In3AlSb4 in P-43m, In vacancy | r2SCAN+rVV10 with HSE06 band edges (remark: further charges may be stable) | (2-/3-) level relative to the valence band maximum: 0.39 eV | (2-/3-) level's depth below the conduction band minimum: 0.45 eV
Sr2Mg(BO3)2 in C2/m, (11-2) surface, ending in 2 O over Sr, from the bulk band edges | HSE06 hybrid DFT | electron affinity (EA): -0.21 eV
monoclinic Ga2S3 in Cc, Ga on S's site, site 4a at 0.2 0.09 0.63 | r2SCAN with HSE06 band edges (remark: further charges may be stable) | unpaired-electron count n<sub>unp</sub> at a net charge of +3: 0.00 | unpaired-electron count n<sub>unp</sub> at a net charge of +1: 0.00 | unpaired-electron count n<sub>unp</sub> at a net charge of 0: 1 | unpaired-electron count n<sub>unp</sub> at a net charge of -1: 0.00
BaPdAuIn2 in P4/nmm, (101) surface, ending in Ba over PdIn | r2SCAN meta-GGA | outward displacement of the outermost Ba atoms relative to the slab centre: -0.28 Å
Ba3Zn4Si2 in C2/m, (100) surface, ending in half a plane of Ba over Zn and Si | r2SCAN meta-GGA | electron work function: 2.56 eV
mullite-type Bi<sub>2</sub>Al<sub>4</sub>O<sub>9</sub> | r2SCAN meta-GGA | calculated minimum vertical gap between the valence and conduction bands: 3.31 eV | calculated energy gap including spin-orbit interaction: 3.13 eV
TlCdClF<sub>2</sub> in P4mm | r2SCAN+rVV10 | calculated minimum vertical gap between the valence and conduction bands: 3.92 eV | calculated energy gap including spin-orbit interaction: 2.94 eV
AgCu<sub>3</sub>In<sub>4</sub>Te<sub>8</sub> (102) in P1, 2 Te termination above AgCuIn<sub>2</sub>, from the bulk band edges | r2SCAN+rVV10 | electron affinity (EA): 4.40 eV
Ca<sub>6</sub>GaN<sub>5</sub> in P6<sub>3</sub>/mcm, Ca-on-Ga antisite (CaGa) | r2SCAN with HSE06 band edges | (3+/2+) level relative to the valence band maximum: 0.20 eV | (3+/2+) level's depth below the conduction band minimum: 1.43 eV | (2+/0) level relative to the valence band maximum: 0.80 eV | (2+/0) level's depth below the conduction band minimum: 0.83 eV | (0/-) level relative to the valence band maximum: 0.82 eV | (0/-) level's depth below the conduction band minimum: 0.81 eV
ordered W<sub>0.5</sub>Mo<sub>0.5</sub>Se<sub>2</sub> in Cmm2, Nb-on-Mo substitution (NbMo), at the chemical potential limit most favorable to the defect | r2SCAN+rVV10 with HSE06 band edges | defect formation energy at the valence band maximum (q = 0): 0.29 eV | defect formation energy at the valence band maximum (q = -1): 0.40 eV
MgSi<sub>2</sub>B<sub>12</sub> in Pnma, N-on-Si substitution (NSi), direct coordinates 0.08 0.25 0.87, Wyckoff symbol 4c | HSE06 hybrid DFT | (+/0) level relative to the valence band maximum: 1.34 eV | (+/0) level's depth below the conduction band minimum: 1.30 eV | (0/-) level relative to the valence band maximum: 1.74 eV | (0/-) level's depth below the conduction band minimum: 0.90 eV
YNi<sub>2</sub>B<sub>2</sub>C (112) in I4/mmm, B termination above YNi<sub>2</sub>C | r2SCAN meta-GGA | surface formation energy: 1.67 J m⁻²
In<sub>3</sub>AsSe<sub>2</sub>S (010) in Pmn2<sub>1</sub>, In termination above Se, from the bulk band edges | HSE06 hybrid DFT | E<sub>vac</sub> − E<sub>VBM</sub>: 6.35 eV
ZnS, diffusion of interstitial Cl, zinc-blende, singly positive | CCSD(T) embedded in RPA+ (remark: In earlier runs, with structures that HSE06 relaxed itself, its barrier was 0.89 eV, so r2SCAN's may not suit this or the later methods; this method missed its lab check) | three-dimensional diffusion barrier: 0.75 eV
BaSi7P10 in P1, (01-1) surface, ending in P over Si and P, from the bulk band edges | r2SCAN meta-GGA | electron affinity (EA): 3.88 eV
Ti<sub>2</sub>Si<sub>2</sub>O<sub>7</sub> (001) in C2/m, O termination above Si and, on the other side, Si termination above O | r2SCAN+U | mean surface excess energy per unit area: 1.91 J m⁻² | E − E<sub>VBM</sub> of occupied surface states: 0.32 eV | empty surface state depth below E<sub>C</sub>: 0.80 eV | mean direction-averaged surface stress (tensile positive): 1.6 N/m
Y<sub>5</sub>Hf<sub>3</sub>N<sub>8</sub> (10-11) in R-3m, a half layer of Y<sub>2</sub>Hf<sub>2</sub> termination above 4 N | r2SCAN meta-GGA | mean surface excess energy per unit area: 2.70 J m⁻² | mean direction-averaged surface stress (tensile positive): -0.7 N/m
SrAl<sub>2</sub>GeO<sub>6</sub> in C2/c, Sr vacancy (VSr) | r2SCAN with HSE06 band edges (remark: further charges may be stable) | zero-phonon transition energy for electron capture by the q = -1 defect: 3.45 eV | lattice relaxation energy for electron capture by the -1 charge state: 1.33 eV | average phonon energy for electron capture in charge state -1: 66 meV | lower bound on the electron–phonon coupling strength (Huang–Rhys S) for electron capture at defect charge -1: 20.1 | classical energy barrier to non-radiative electron capture by the defect in charge state -1: 0.84 eV | emission maximum assuming radiative electron capture by a center of charge -1: 2.12 eV
Sr<sub>3</sub>B<sub>6</sub>O<sub>11</sub>F<sub>2</sub> in P2<sub>1</sub>, F-on-O antisite (FO), Wyckoff position 2a (0.31, 0.02, 0.69) | r2SCAN with HSE06 band edges | (+/-) level relative to the valence band maximum: 5.02 eV | (+/-) level's depth below the conduction band minimum: 2.22 eV
orthorhombic MnAl<sub>6</sub>, dilute Ca solute | r2SCAN meta-GGA (remark: it replaces Al) | ΔH<sub>sol</sub> at saturation: 1.99 eV | ΔV: 19.0 Å³ per solute atom
SrCu4As2 in R-3m, (10-11) surface, ending in Cu over As | r2SCAN meta-GGA | electron work function: 3.78 eV
TaMoO<sub>4</sub> (100) in I4<sub>1</sub>md, O termination above TaMoO<sub>2</sub> | r2SCAN+U | surface formation energy: 0.33 J m⁻²
Ba<sub>2</sub>ZnS<sub>3</sub> (100) in Pnma, Zn termination above S, from the bulk band edges | r2SCAN+rVV10 | electron affinity (EA): 2.87 eV
AlN, S–S complex (SN–SN) | r2SCAN meta-GGA | binding energy of the complex for (S<sub>N</sub>–S<sub>N</sub>)[2+] from S<sub>N</sub>[+] + S<sub>N</sub>[+] (positive = bound): -0.59 eV | binding energy of the complex for (S<sub>N</sub>–S<sub>N</sub>)[+] from S<sub>N</sub>[0] + S<sub>N</sub>[+] (positive = bound): -0.07 eV | binding energy of the complex for (S<sub>N</sub>–S<sub>N</sub>)[0] from S<sub>N</sub>[0] + S<sub>N</sub>[0] (positive = bound): -0.02 eV